Calculated properties

* cadmium-doped InP (dopant concentration 5.5×10¹⁶/cm³, strain +0.6%): VASP (PBEsol) (remark: the next with an even envelope) splitting to the next level 24.7 meV
* magnesium-doped GaP (dopant concentration 5×10¹⁶/cm³, strain +0.4%): effective-mass theory with HSE06 parameters and dopant level (remark: the next with an even envelope) splitting to the next level 23.0 meV